DFT results

Crystal; Symmetry; System; Method; Remark; Result
intermediate in the aqueous cleavage of the Si-Si bond of Si(OH)3-SiH3 (a cluster model of silicon) by HF; -; "2 further explicit waters, etchant at 1 mol/L, associative path; at this point: adduct"; B3LYP-D4/C-PCM; -; "Si–Si distance to the leaving group 2.353 angstrom; interatomic distance between Si and F in the new bond 1.777 angstrom; angle subtended at the central atom by the added group and the leaving group 86 degrees"
amorphous SiO2 with 4.1 OH per 100 Å² of surface; -; inhibitor layer of pyridine (bound by pyridine → pyridine*), supercell area of 1.45 nm²; HSE06-D3(BJ)//r2SCAN+rVV10; "r2SCAN+rVV10 missed its lab check on layers' densities and losses; one patch of a glass that a learned potential made; the slab has a lower form; this layer may not form"; "reaction energy per added molecule from 0 to 0.7 per nm² -1.28 eV; reaction energy per added molecule from 0.7 to 1.4 per nm² -0.94 eV"
unpassivated Ru(0001) surface; -; reaction AlCl3 → AlCl2* + Cl* (dissociative adsorption), surface supercell of 1.01 nm²; r2SCAN+rVV10; -; "R(Al-Cl) in the transition-state geometry, bond broken 2.37 angstrom; lower bound on ν_imag at the transition state 42 cm⁻¹"
bare Mo(110) surface versus a methylated amorphous SiO2 surface used to model SiOCH, with 2.8 Si-CH3 and 1.4 OH per nm²; -; "initial uptake of bis(ethylcyclopentadienyl)ruthenium after the inhibitor acetic acid (100 Pa; a layer with a one-molecule gap in each cell wherever it stays, which leaves SiOCH with none), precursor gas at 10 Pa"; transition-state theory on optB88-vdW//r2SCAN+rVV10 (no better than guessing on published processes); "r2SCAN+rVV10 missed its lab check on sticking probabilities; first steps on ideal surfaces, not a film's selectivity; one patch of a glass that a learned potential made; the limits are for a further step that takes 1 s or no time; the slab may have a lower form; this approach missed its lab check on selectivity; uptake on SiOCH may be too high"; "lower bound on log10(r_uptake on Mo(110) / r_uptake on SiOCH) at 150 °C 13.9; upper end of the range of log10(rate on Mo(110) / rate on SiOCH) for uptake at 150 °C 17.6"
reaction 3 Rh(acac)(CO)2(g) + 4/3 Si3H8(g) → Rh3Si4(s) + 3 CH3CCH(g) + 3 CH2CO(g) + 6 CO(g) + 23/6 H2(g) + 3 H2O(g); -; acac: acetylacetonate; r2SCAN+rVV10//rev-vdW-DF2; this method missed its lab check, putting depositions too far uphill; "ΔE_elec of reaction 8.15 eV; reaction Gibbs energy at 200 °C with all gaseous species at partial pressures of 1 bar -2.56 eV; reaction Gibbs energy at 300 °C with all gaseous species at partial pressures of 1 bar -4.59 eV; reaction Gibbs energy at 400 °C with all gaseous species at partial pressures of 1 bar -6.60 eV"
the reaction CH2C(O)CHO* → CH2C(O)CO* + H* on Cu(111); -; -; rev-vdW-DF2; not checked against measurements; ΔE of reaction with adsorbates at infinite separation 0.52 eV
interstitial H in amorphous In-Ga-Zn oxide (In:Ga:Zn = 1:2:1); -; mean over O sites bonded to 3 Ga + 1 Zn; r²SCAN; "a learned potential made the glass; not checked against measurements"; energy relative to the mean O site, charge state +1 0.05 eV
loss of S⁻ from gaseous LuS⁻ leaving a neutral Lu atom; -; -; ωB97M-V//ωB97X-D3(BJ); "not checked against measurements; includes a large, rough spin-orbit shift; an atom's spin-orbit lowering may be too small"; energy change on dissociation at 0 K 4.86 eV
aqueous conversion of [SbCl3(OH)]⁻ (seesaw, singlet) to [SbCl3(OH)(H2O)]⁻ (square pyramidal, singlet); -; atom balance closed with H2O(liq); ωB97M-V/SMD//B3LYP-D4 with 12 explicit outer waters and a learned potential's vibrations; "not checked against measurements; unsure by about 10 kJ/mol"; ΔG°(25 °C) 7.0 kJ mol⁻¹
zirconia; #137; point defect Li_i; HSE06; -; "d_min(Li–O), q = +1 1.91 angstrom; d_min(Li–O), q = 0 1.95 angstrom"
a-InGaZnO (In:Ga:Zn = 2:1:2); -; "O atom (bonded to 2 In and 1 Ga; to 2 In, 1 Ga and 1 Zn without the defect; 3.73 Å from the defect) at interstitial H (charge -1; as H on metal; nearest metals Zn at 1.8 Å, In at 1.8 Å, Zn at 3.0 Å, Ga at 3.0 Å and In at 3.0 Å)"; r²SCAN; "not checked against measurements; a learned potential made the glass; usually not the lowest form at this charge; includes a lasting rearrangement of the glass; without the cell's charged background, about 0.2 eV higher per unit of positive charge; with the core hole its sign may differ"; "O 1s BE shift (initial state only) vs. mean O BE of the defect-free film -0.54 eV; initial-state O 1s core-level shift (CLS) from the same atom's binding energy in the pristine structure 0.14 eV"
(3-dimethylaminopropyl)dimethylindium adsorbed on amorphous InGaZnO4 with 6.9 OH per nm²; -; molecular adsorption, coverage 0.86 nm⁻²; r2SCAN+rVV10; "partly dissociated, with a bond stretched by over 18%; one small patch, and a learned potential made the glass; the surface is metastable, as it has a lower form; a bond of the surface opens"; "surface distortion energy 1.29 eV; adsorbate deformation energy 1.18 eV; adsorbate-slab interaction energy, excluding deformation energies -3.67 eV; nonlocal vdW term of the adsorption energy -0.56 eV"
β-Ga2O3 (C2/m) with W on 8.33% of the Ga sites (3.2×10²¹ cm⁻³); -; periodic array of neutral dopants, site beside 6 O, at the undoped r2SCAN lattice, site symmetry m, no spin-orbit coupling; TASK on r2SCAN geometries; not checked against measurements; "calculated mean energy of the second-lowest majority-spin impurity band in the gap (above the valence band edge) 3.80 eV; calculated bottom of the second-lowest majority-spin impurity band in the gap (above the valence band edge) 3.69 eV; calculated top of the second-lowest majority-spin impurity band in the gap (above the valence band edge) 3.87 eV; filling of the second-lowest majority-spin impurity band in the gap 100 %; share on W of the second-lowest majority-spin impurity band in the gap 79 %; neighbor-atom character around W of the second-lowest in-gap impurity band in the majority-spin channel 14 %"
initially clean Ge(100)-p(2×2) with buckled dimers after adsorption of 4.7 HBr molecules per nm²; -; cell area 1.28 nm²; rev-vdW-DF2//r2SCAN+rVV10; "a rebuilt layer, which a real surface needn't reach; r2SCAN+rVV10 missed its lab check on level shifts"; surface-modification-induced change in vacuum level relative to the electrostatic potential at the slab center 0.91 eV
product complex for the gas-phase ligand-exchange reaction PtF6 + AlCl3 → PtClF5 + AlCl2F; -; S = 1; ωB97X-D3(BJ); -; "Al-F internuclear distance for the bond formed in going from reactants to products 1.64 angstrom; MBO of the Al–F bond that forms in the reaction 1.18"
atomic O adsorbed on hydroxylated wurtzite ZnO(10-10), with 3.0 terminal OH, 3.0 bridging OH and 3.0 H2O per nm²; -; coverage 0.75 per nm²; RPBE-D3//r2SCAN+rVV10; "not checked against measurements; at best metastable, as a reacted form is lower in r2SCAN+rVV10; a bond of the surface opens"; "E_ads (negative for stable adsorption) -1.71 eV; E_ads (vs. ½ O2) 1.19 eV"